Calculated properties

FeRh3Ga2 (P4/mmm) by r2SCAN meta-GGA => optical absorption per unit volume of a small spherical particle in water between 400 and 700 nm 11 μm²/μm³, optical absorption per unit volume of a small spherical particle in water between 700 and 1350 nm 5.4 μm²/μm³
LaZr2 (Cmcm) by r2SCAN meta-GGA => optical absorption per unit volume of a small spherical particle in water between 400 and 700 nm 13 μm²/μm³, optical absorption per unit volume of a small spherical particle in water between 700 and 1350 nm 3.4 μm²/μm³